Relaxed structures from a DFT study of the ligand transfer F* + AlCl2(CH3) → Cl* + AlFCl(CH3), which hands Cl to a top Zr atom (originally bonded to 6 F) on β-ZrF4(-111)

They can include metastable forms and reference structures, such as a clean host or a free molecule. Learned potentials proposed many of the starting structures, and made any amorphous part.

A slab (AlCCl2F108H3Zr27), relaxed in r2SCAN+rVV10 with the first 40 atoms held:
142
Lattice="12.5928 0 0 -5.6259 14.2797 0 0 0 27.5" pbc="T T F"
F 6.562 5.092 6
F 6.148 13.282 6.017
F -0.37 8.184 6.238
F 1.135 10.67 6.421
F 6.27 8.835 6.526
F -0.159 4.394 6.559
F 0.443 13.901 6.705
F 3.51 0.959 6.776
F 0.489 1.557 6.794
F 4.364 11.042 6.801
F -3.847 11.376 6.829
F 8.179 2.036 6.931
F 2.119 6.652 6.933
F -2.265 6.295 7.135
F 5.268 2.695 7.272
Zr 12.093 0.12 7.498
Zr 0.02 9.569 7.461
F -1.667 10.677 7.642
F 10.385 1.208 7.726
Zr 5.885 4.556 7.659
F 4.163 5.598 7.713
Zr 5.387 9.849 7.846
Zr 4.942 0.502 7.925
Zr -1.109 5.087 8.024
F 9.955 3.728 8.215
F 3.912 8.376 8.154
F -2.123 13.208 8.306
F -4.617 13.315 8.34
F 6.993 10.913 8.529
F 7.528 3.866 8.616
F 1.436 8.527 8.563
Zr -3.421 11.593 8.655
F 5.202 13.104 8.728
Zr 8.681 2.07 8.759
F 0.542 6.084 8.799
Zr 2.582 6.747 8.757
F -1.248 8.412 8.835
F 6.688 1.378 8.873
F 6.454 6.139 8.859
F 0.396 10.797 9.154
F 6.266 8.592 9.342
F -0.157 1.009 9.444
F -0.309 3.635 9.407
F -3.41 9.617 9.403
F 8.805 0.095 9.473
F 3.997 1.565 9.544
F 4.385 10.826 9.525
F 0.052 13.417 9.468
F 5.024 3.979 9.565
F 2.658 4.788 9.663
F -1.966 6.084 9.757
F 4.327 6.815 10.081
F 8.289 7.282 10.142
F 10.347 2.142 10.193
F -1.772 11.547 10.165
F 2.145 12.137 10.178
Zr -2.417 7.997 10.42
Zr 4.068 12.69 10.386
F 1.704 2.565 10.476
Zr 6.238 7.136 10.732
F -4.254 12.052 10.662
F 7.942 2.667 10.769
Zr 3.632 3.162 10.763
F 1.864 7.253 10.809
Zr 0.129 11.918 10.832
Zr -0.344 2.306 10.999
F 6.006 12.619 11.041
F -0.483 7.9 11.147
F 6.784 5.171 11.236
F 0.792 9.955 11.447
F 5.602 2.806 11.648
F 5.653 8.995 11.614
F 0.33 0.425 11.749
F -0.83 4.245 11.746
F -2.541 9.39 11.835
F -0.546 13.78 11.839
F 3.815 14.026 11.906
F 4.011 11.316 11.989
F 9.243 4.33 12.107
F 3.519 4.625 12.125
F -2.535 6.74 12.128
F 3.489 1.678 12.164
F 3.123 8.927 12.184
F 5.027 6.681 12.449
F 7.459 7.404 12.411
Zr 7.318 3.607 12.484
Zr 1.088 8.182 12.491
F -1.029 11.439 12.524
F 1.427 12.159 12.484
Zr 7.515 12.75 12.463
F -3.199 13.628 12.452
F 10.842 1.896 12.551
F 0.829 2.642 12.779
F -3.791 11.222 13.138
F -0.099 6.54 13.193
F 6.291 11.165 13.17
F 8.177 1.979 13.311
Zr -1.762 5.175 13.33
Zr 4.715 9.723 13.277
F 2.364 6.718 13.394
F 5.787 13.63 13.367
Zr 4.12 0.073 13.547
F -0.723 8.9 13.554
F 5.555 4.199 13.661
F 7.776 5.195 13.826
F 1.594 9.684 13.926
Zr 9.97 0.693 14.014
Zr 4.057 5.651 14.031
Zr -2.101 10.381 13.984
F 9.081 8.786 14.1
F 6.451 8.899 14.228
F 2.893 13.517 14.248
F 5.104 1.536 14.268
F 2.739 3.918 14.349
F 2.493 1.159 14.448
F 10.04 3.809 14.412
F -0.137 4.329 14.37
F 4.065 8.274 14.424
F 0.271 13.412 14.352
Zr 7.769 7.235 14.505
F 3.628 11 14.474
Zr 1.6 11.792 14.545
F -2.129 12.678 14.521
F 9.784 6.427 14.621
F -4.768 13.125 14.573
F 11.931 1.599 14.747
F 5.871 6.435 14.834
Zr 1.097 2.676 14.882
F -0.235 10.991 14.921
F 9.334 1.539 15.56
F 3.56 5.861 15.824
F -2.525 10.339 15.815
Cl 5.145 13.375 16.153
Al 7.324 13.166 16.267
F 7.869 7.495 16.359
F 1.886 12.002 16.386
F 1.172 3.65 16.488
H 7.566 10.705 16.872
Cl 1.151 0.812 16.959
C 7.811 11.658 17.347
H -3.719 11.632 17.588
H 7.253 11.702 18.287

A slab (AlCCl2F108H3Zr27), relaxed in r2SCAN+rVV10 with the first 40 atoms held:
142
Lattice="12.5928 0 0 -5.6259 14.2797 0 0 0 27.5" pbc="T T F"
F 6.562 5.092 6
F 6.148 13.282 6.017
F -0.37 8.184 6.238
F 1.135 10.67 6.421
F 6.27 8.835 6.526
F -0.159 4.394 6.559
F 0.443 13.901 6.705
F 3.51 0.959 6.776
F 0.489 1.557 6.794
F 4.364 11.042 6.801
F -3.847 11.376 6.829
F 8.179 2.036 6.931
F 2.119 6.652 6.933
F -2.265 6.295 7.135
F 5.268 2.695 7.272
Zr 12.093 0.12 7.498
Zr 0.02 9.569 7.461
F -1.667 10.677 7.642
F 10.385 1.208 7.726
Zr 5.885 4.556 7.659
F 4.163 5.598 7.713
Zr 5.387 9.849 7.846
Zr 4.942 0.502 7.925
Zr -1.109 5.087 8.024
F 9.955 3.728 8.215
F 3.912 8.376 8.154
F -2.123 13.208 8.306
F -4.617 13.315 8.34
F 6.993 10.913 8.529
F 7.528 3.866 8.616
F 1.436 8.527 8.563
Zr -3.421 11.593 8.655
F 5.202 13.104 8.728
Zr 8.681 2.07 8.759
F 0.542 6.084 8.799
Zr 2.582 6.747 8.757
F -1.248 8.412 8.835
F 6.688 1.378 8.873
F 6.454 6.139 8.859
F 0.396 10.797 9.154
F 6.265 8.592 9.342
F -0.156 1.01 9.443
F -0.31 3.635 9.408
F -3.409 9.617 9.404
F 8.804 0.094 9.471
F 3.997 1.564 9.544
F 4.384 10.826 9.523
F 0.051 13.417 9.469
F 5.024 3.978 9.565
F 2.659 4.788 9.664
F -1.966 6.084 9.757
F 4.327 6.815 10.082
F 8.288 7.283 10.143
F 10.347 2.141 10.193
F -1.772 11.546 10.166
F 2.144 12.137 10.179
Zr -2.416 7.997 10.42
Zr 4.067 12.69 10.385
F 1.704 2.565 10.477
Zr 6.237 7.137 10.732
F -4.254 12.052 10.66
F 7.943 2.668 10.769
Zr 3.632 3.161 10.763
F 1.864 7.254 10.81
Zr 0.129 11.918 10.833
Zr -0.345 2.305 10.999
F 6.006 12.618 11.04
F -0.483 7.9 11.148
F 6.782 5.172 11.236
F 0.793 9.955 11.447
F 5.602 2.805 11.648
F 5.654 8.994 11.614
F 0.33 0.425 11.747
F -0.829 4.246 11.747
F -2.542 9.388 11.836
F -0.546 13.781 11.84
F 3.815 14.026 11.904
F 4.01 11.316 11.986
F 9.243 4.332 12.108
F 3.516 4.622 12.128
F -2.533 6.739 12.129
F 3.489 1.678 12.165
F 3.124 8.926 12.184
F 7.459 7.401 12.411
Zr 7.319 3.608 12.483
F 5.024 6.68 12.451
Zr 1.089 8.184 12.492
F -1.03 11.438 12.525
F 1.427 12.159 12.485
Zr 7.514 12.749 12.462
F -3.2 13.628 12.451
F 10.842 1.896 12.552
F 0.828 2.64 12.78
F -3.79 11.22 13.135
F -0.097 6.541 13.196
F 6.29 11.166 13.171
F 8.175 1.979 13.309
Zr -1.759 5.176 13.33
Zr 4.714 9.725 13.277
F 2.367 6.72 13.396
F 5.787 13.632 13.365
Zr 4.118 0.071 13.547
F -0.723 8.902 13.556
F 5.554 4.196 13.663
F 7.774 5.194 13.828
F 1.594 9.686 13.927
Zr 9.968 0.693 14.015
Zr 4.056 5.645 14.032
Zr -2.102 10.382 13.985
F 9.082 8.785 14.104
F 6.452 8.898 14.227
F 2.886 13.523 14.244
F 5.097 1.535 14.275
F 2.488 1.155 14.448
F 10.043 3.809 14.412
F 2.737 3.915 14.354
F -0.133 4.329 14.374
F 4.063 8.288 14.432
F 0.269 13.412 14.353
Zr 7.767 7.235 14.506
F 3.628 11.008 14.468
Zr 1.6 11.794 14.547
F -2.132 12.677 14.52
F 9.783 6.426 14.621
F -4.771 13.118 14.571
F 11.93 1.596 14.749
F 5.867 6.436 14.833
Zr 1.095 2.671 14.883
F -0.234 10.992 14.924
F 9.332 1.547 15.556
F 3.558 5.862 15.824
F -2.529 10.348 15.817
Cl 5.129 13.382 16.145
Al 7.307 13.15 16.261
F 7.867 7.492 16.36
F 1.903 12.001 16.386
F 1.168 3.63 16.497
H 7.542 10.673 16.778
Cl 1.151 0.783 16.961
C 7.741 11.605 17.314
H -3.809 11.575 17.631
H 7.112 11.602 18.209

A slab (AlCCl2F108H3Zr27), relaxed in r2SCAN+rVV10 with the first 40 atoms held:
142
Lattice="12.5928 0 0 -5.6259 14.2797 0 0 0 27.5" pbc="T T F"
F 6.562 5.092 6
F 6.148 13.282 6.017
F -0.37 8.184 6.238
F 1.135 10.67 6.421
F 6.27 8.835 6.526
F -0.159 4.394 6.559
F 0.443 13.901 6.705
F 3.51 0.959 6.776
F 0.489 1.557 6.794
F 4.364 11.042 6.801
F -3.847 11.376 6.829
F 8.179 2.036 6.931
F 2.119 6.652 6.933
F -2.265 6.295 7.135
F 5.268 2.695 7.272
Zr 12.093 0.12 7.498
Zr 0.02 9.569 7.461
F -1.667 10.677 7.642
F 10.385 1.208 7.726
Zr 5.885 4.556 7.659
F 4.163 5.598 7.713
Zr 5.387 9.849 7.846
Zr 4.942 0.502 7.925
Zr -1.109 5.087 8.024
F 9.955 3.728 8.215
F 3.912 8.376 8.154
F -2.123 13.208 8.306
F -4.617 13.315 8.34
F 6.993 10.913 8.529
F 7.528 3.866 8.616
F 1.436 8.527 8.563
Zr -3.421 11.593 8.655
F 5.202 13.104 8.728
Zr 8.681 2.07 8.759
F 0.542 6.084 8.799
Zr 2.582 6.747 8.757
F -1.248 8.412 8.835
F 6.688 1.378 8.873
F 6.454 6.139 8.859
F 0.396 10.797 9.154
F 6.266 8.592 9.343
F -0.286 3.617 9.368
F -3.403 9.606 9.431
F 8.824 0.103 9.484
F -0.176 0.95 9.476
F 4.395 10.831 9.53
F 0.031 13.454 9.522
F 4.026 1.58 9.552
F 5.004 3.997 9.563
F 2.636 4.794 9.669
F -1.962 6.084 9.753
F 4.334 6.822 10.088
F 8.285 7.259 10.13
F 10.344 2.161 10.174
F -1.765 11.545 10.158
F 2.149 12.165 10.169
F 1.713 2.504 10.403
Zr -2.427 7.983 10.402
Zr 4.084 12.685 10.389
F -4.266 12.071 10.613
Zr 6.249 7.138 10.736
F 7.93 2.635 10.815
Zr 3.611 3.173 10.769
F 1.856 7.232 10.801
Zr 0.152 11.912 10.83
Zr -0.336 2.307 10.965
F -0.509 8 11.138
F 5.959 12.752 11.13
F 6.793 5.169 11.246
F 0.99 9.91 11.36
F 5.584 2.837 11.63
F 5.695 8.989 11.627
F -0.91 4.249 11.691
F 0.256 0.493 11.881
F -2.647 9.269 11.925
F 3.74 14.04 11.923
F 4.01 11.302 11.985
F -0.606 13.618 11.969
F 9.191 4.326 12.13
F 3.503 4.641 12.139
F -2.542 6.706 12.101
F 3.48 1.727 12.192
F 3.176 8.892 12.206
F -3.161 13.713 12.332
F 5.067 6.677 12.447
F 7.503 7.391 12.433
F -0.915 11.056 12.384
F 10.84 1.928 12.523
Zr 7.265 3.606 12.503
Zr 1.097 8.192 12.461
F 1.431 12.104 12.496
Zr -5.026 12.779 12.529
F 0.839 2.833 12.66
F -3.817 11.1 13.012
F -0.107 6.473 13.053
F 6.271 11.157 13.159
Zr -1.78 5.165 13.295
Zr 4.742 9.729 13.284
F 8.172 2.002 13.411
F 2.325 6.737 13.409
F -0.734 8.793 13.585
F 5.636 13.582 13.612
Zr 4.036 0.089 13.653
F 5.513 4.237 13.667
Zr 9.901 0.699 13.889
F 7.762 5.165 13.873
F 1.572 9.664 13.912
Zr -2.11 10.322 13.865
F 5.279 1.494 14.034
F -2.039 12.395 14.046
Zr 4.051 5.747 14.052
F 6.49 8.884 14.247
F -3.45 8.804 14.342
F -4.623 13.21 14.339
F 2.91 13.445 14.304
F 2.406 1.293 14.393
F 10.105 3.719 14.37
F 2.685 4.074 14.405
F 4.123 8.177 14.384
F 0.282 13.328 14.406
F -0.134 4.448 14.479
Zr 7.761 7.213 14.539
F 3.622 10.941 14.49
F 9.785 6.396 14.596
Zr 1.563 11.755 14.571
F -0.54 1.609 14.701
Zr 1.066 2.784 14.768
F 5.893 6.43 14.881
F -0.305 10.878 14.936
F 9.64 1.121 15.691
F -2.74 10.804 15.792
F 3.582 5.933 15.859
Cl -1.84 14.012 16.338
F 7.917 7.368 16.399
F 1.839 11.835 16.424
F 1.211 2.946 16.632
Al -2.686 12.042 17.123
Cl -4.726 12.367 17.531
H -0.418 11.303 18
C -1.426 11.377 18.417
H -1.711 10.387 18.783
H -1.367 12.038 19.285

A slab (AlCCl2F108H3Zr27), relaxed in r2SCAN+rVV10 with the first 40 atoms held:
142
Lattice="12.5928 0 0 -5.6259 14.2797 0 0 0 27.5" pbc="T T F"
F 6.562 5.092 6
F 6.148 13.282 6.017
F -0.37 8.184 6.238
F 1.135 10.67 6.421
F 6.27 8.835 6.526
F -0.159 4.394 6.559
F 0.443 13.901 6.705
F 3.51 0.959 6.776
F 0.489 1.557 6.794
F 4.364 11.042 6.801
F -3.847 11.376 6.829
F 8.179 2.036 6.931
F 2.119 6.652 6.933
F -2.265 6.295 7.135
F 5.268 2.695 7.272
Zr 12.093 0.12 7.498
Zr 0.02 9.569 7.461
F -1.667 10.677 7.642
F 10.385 1.208 7.726
Zr 5.885 4.556 7.659
F 4.163 5.598 7.713
Zr 5.387 9.849 7.846
Zr 4.942 0.502 7.925
Zr -1.109 5.087 8.024
F 9.955 3.728 8.215
F 3.912 8.376 8.154
F -2.123 13.208 8.306
F -4.617 13.315 8.34
F 6.993 10.913 8.529
F 7.528 3.866 8.616
F 1.436 8.527 8.563
Zr -3.421 11.593 8.655
F 5.202 13.104 8.728
Zr 8.681 2.07 8.759
F 0.542 6.084 8.799
Zr 2.582 6.747 8.757
F -1.248 8.412 8.835
F 6.688 1.378 8.873
F 6.454 6.139 8.859
F 0.396 10.797 9.154
F 8.802 0.091 9.449
F -0.284 3.616 9.374
F 6.283 8.61 9.35
F -3.402 9.606 9.403
F -0.18 0.942 9.479
F 4.413 10.831 9.54
F 0.06 13.408 9.459
F 4.034 1.529 9.571
F 5.018 3.968 9.56
F 2.65 4.778 9.696
F -1.954 6.081 9.761
F 4.342 6.811 10.08
F 8.298 7.272 10.139
F 10.352 2.151 10.178
F -1.771 11.542 10.175
F 2.155 12.119 10.164
F 1.717 2.475 10.352
Zr -2.402 8.005 10.429
Zr 4.064 12.694 10.375
F -4.285 12.034 10.615
Zr 3.608 3.137 10.732
Zr 6.265 7.14 10.706
F 7.943 2.631 10.806
F 1.838 7.317 10.769
Zr 0.132 11.912 10.839
Zr -0.322 2.306 10.959
F 5.944 12.751 11.121
F 6.83 5.153 11.2
F -0.499 7.92 11.186
F 0.766 9.959 11.442
F 5.592 2.782 11.639
F 5.583 8.93 11.633
F -0.876 4.233 11.721
F -0.549 13.814 11.822
F 0.275 0.484 11.883
F -2.571 9.362 11.857
F 3.757 14.088 11.875
F 3.985 11.318 11.994
F -2.574 6.707 12.13
F 3.43 1.706 12.175
F 9.212 4.306 12.151
F 3.574 4.535 12.156
F 3.081 8.94 12.197
F -3.14 13.617 12.31
F 5.099 6.549 12.404
F 7.444 7.412 12.418
F 10.878 1.955 12.525
Zr 7.27 3.616 12.476
F -1.017 11.452 12.543
F 1.421 12.27 12.464
Zr 7.538 12.755 12.518
F 0.936 2.805 12.648
Zr 1.076 8.194 12.566
F -0.149 6.453 13.091
F 2.426 6.511 13.058
F 6.276 11.104 13.096
F -3.779 11.177 13.105
Zr -1.777 5.166 13.315
Zr 4.677 9.753 13.279
F 8.16 2.023 13.418
Zr 4.075 0.052 13.507
F -0.743 8.931 13.558
F 5.565 13.559 13.589
F 5.535 4.204 13.659
F 7.727 5.21 13.835
F 1.606 9.963 13.772
Zr 9.914 0.74 13.873
Zr 4.06 5.719 13.943
Zr -2.111 10.415 14.021
F 5.033 1.547 14.225
F 4.058 8.052 14.221
F 9.058 8.755 14.156
F 2.882 13.556 14.244
F 6.381 8.862 14.272
F -4.741 13.25 14.321
F 0.221 13.455 14.346
F 10.129 3.706 14.396
F -0.071 4.368 14.445
F 2.444 1.155 14.485
F 2.802 4.052 14.464
Zr 7.741 7.237 14.519
F 3.696 11.015 14.519
F -2.159 12.657 14.482
F 9.758 6.37 14.628
Zr 1.574 11.873 14.551
F -0.469 1.577 14.666
Zr 1.142 2.714 14.739
F 1.222 7.784 14.718
F 5.78 6.373 14.921
F -0.252 11.027 14.973
F 9.719 1.125 15.693
F 3.119 6.223 15.734
F -2.577 10.362 15.84
Al 1.837 7.372 16.301
F 7.822 7.38 16.382
F 1.88 12.156 16.378
H -0.041 5.702 16.773
Cl 2.847 9.07 17.04
Cl 1.303 2.912 17.059
C 0.482 6.48 17.333
H -0.267 7.209 17.657
H 0.882 6.013 18.235

A slab (AlCCl2F108H3Zr27), relaxed in r2SCAN+rVV10 with the first 40 atoms held:
142
Lattice="12.5928 0 0 -5.6259 14.2797 0 0 0 27.5" pbc="T T F"
F 6.562 5.092 6
F 6.148 13.282 6.017
F -0.37 8.184 6.238
F 1.135 10.67 6.421
F 6.27 8.835 6.526
F -0.159 4.394 6.559
F 0.443 13.901 6.705
F 3.51 0.959 6.776
F 0.489 1.557 6.794
F 4.364 11.042 6.801
F -3.847 11.376 6.829
F 8.179 2.036 6.931
F 2.119 6.652 6.933
F -2.265 6.295 7.135
F 5.268 2.695 7.272
Zr 12.093 0.12 7.498
Zr 0.02 9.569 7.461
F -1.667 10.677 7.642
F 10.385 1.208 7.726
Zr 5.885 4.556 7.659
F 4.163 5.598 7.713
Zr 5.387 9.849 7.846
Zr 4.942 0.502 7.925
Zr -1.109 5.087 8.024
F 9.955 3.728 8.215
F 3.912 8.376 8.154
F -2.123 13.208 8.306
F -4.617 13.315 8.34
F 6.993 10.913 8.529
F 7.528 3.866 8.616
F 1.436 8.527 8.563
Zr -3.421 11.593 8.655
F 5.202 13.104 8.728
Zr 8.681 2.07 8.759
F 0.542 6.084 8.799
Zr 2.582 6.747 8.757
F -1.248 8.412 8.835
F 6.688 1.378 8.873
F 6.454 6.139 8.859
F 0.396 10.797 9.154
F 6.281 8.6 9.34
F -0.299 3.628 9.396
F -3.411 9.597 9.391
F 8.806 0.093 9.463
F -0.154 0.978 9.473
F 3.998 1.586 9.525
F 4.396 10.829 9.533
F 0.045 13.419 9.473
F 5.02 3.993 9.562
F 2.648 4.787 9.663
F -1.967 6.08 9.757
F 4.333 6.815 10.081
F 8.285 7.263 10.142
F 10.352 2.147 10.17
F -1.77 11.533 10.168
F 2.143 12.138 10.18
F 1.703 2.544 10.439
Zr -2.421 8 10.413
Zr 4.067 12.69 10.384
F -4.282 12.027 10.611
Zr 3.618 3.167 10.742
Zr 6.253 7.14 10.71
F 7.938 2.627 10.801
F 1.85 7.257 10.814
Zr 0.126 11.913 10.838
Zr -0.33 2.307 10.997
F -0.496 7.918 11.139
F 5.944 12.715 11.126
F 6.779 5.162 11.224
F 0.803 9.942 11.436
F 5.592 2.812 11.627
F 5.618 8.955 11.618
F -0.865 4.241 11.73
F -2.571 9.356 11.844
F 0.242 0.456 11.865
F -0.527 13.773 11.851
F 3.754 14.058 11.9
F 3.985 11.298 11.994
F 3.481 1.695 12.123
F 9.198 4.334 12.097
F 3.525 4.648 12.116
F -2.558 6.725 12.129
F 3.104 8.907 12.201
F -3.134 13.616 12.29
F 5.037 6.633 12.429
F 7.436 7.384 12.419
F 10.815 1.951 12.508
Zr 7.286 3.606 12.473
Zr 1.049 8.185 12.508
F -1.012 11.397 12.522
F 1.429 12.16 12.487
Zr 7.541 12.755 12.524
F 0.879 2.711 12.763
F -0.131 6.497 13.11
F 6.267 11.115 13.137
F -3.783 11.168 13.097
Zr -1.799 5.158 13.314
F 2.339 6.644 13.349
Zr 4.691 9.724 13.277
F 8.145 1.999 13.402
Zr 4.061 0.065 13.516
F -0.742 8.892 13.545
F 5.515 4.215 13.63
F 5.576 13.56 13.614
F 7.728 5.19 13.833
Zr 9.917 0.734 13.904
F 1.578 9.727 13.897
Zr 4.06 5.697 13.955
Zr -2.12 10.392 14.008
F 9.063 8.746 14.14
F 5.118 1.521 14.174
F 4.061 8.131 14.346
F 6.41 8.852 14.254
F -4.713 13.275 14.313
F 2.893 13.495 14.279
F 2.478 1.226 14.364
F 10.001 3.733 14.369
F 2.844 3.997 14.387
F -0.196 4.337 14.376
F 0.239 13.397 14.371
Zr 7.75 7.224 14.517
F 3.637 10.955 14.511
F -2.145 12.639 14.452
F 9.746 6.379 14.631
Zr 1.568 11.804 14.556
F -0.599 1.664 14.662
Zr 1.101 2.729 14.894
F 5.795 6.369 14.89
F -0.261 10.976 14.952
F 9.626 1.13 15.71
F -2.607 10.375 15.822
F 3.373 5.976 15.891
Cl 0.674 7.448 16.054
F 1.281 4.392 16.313
F 7.796 7.384 16.382
F 1.892 11.953 16.398
Al 1.887 5.918 16.906
Cl 1.288 1.629 16.978
C 2.362 5.892 18.762
H 3.008 5.042 18.995
H 2.896 6.801 19.05
H 1.483 5.817 19.405
